Computed values

We ran r²SCAN+rVV10 on the etch step (*Si)2(*SiH)Si• + CF4(g) → (*Si)2(*SiH)SiF + CF3(g) (the dangling bond taking F from CF4) on H-terminated Si(100)-(2×1) (one H per dimer atom) (1.18 nm² cell) and found that its length of the new silicon–fluorine bond in the reaction product is 1.62 Å.
We ran PBEsol on an isolated Au adatom at a close-packed step of the Au(100) surface (remark: the same calculation in r2SCAN+rVV10 missed its lab check on barriers) and found that its terrace hopping barrier, upper terrace is 0.707 eV, its E<sub>d</sub> for hopping along the lower side of the step edge is 0.477 eV, its E<sub>a</sub> for step descent by hopping (initial state at the upper step edge) is 0.818 eV, its ΔE<sub>ES</sub> for the hopping mechanism, E<sub>TS</sub>(descent) − E<sub>TS</sub>(terrace) is 0.083 eV, its energy barrier for an adatom at the upper step edge to descend by exchange with a step-edge atom is 0.618 eV and its ES barrier for descent by exchange, E<sub>saddle</sub>(step) − E<sub>saddle</sub>(terrace) is -0.118 eV.